## Ge, P_{Ge}-H_{i} pair, at the measured lattice, charge 0, C3v symmetry
RPBE results
remark: the structure may be metastable in r2SCAN
H–Ge bond length at the defect (64-site supercell, single k-point): 1.632 angstrom
average distance between the defect P and its 3 neighbouring Ge atoms in a supercell of 64 lattice sites sampled at a single k-point: 2.385 angstrom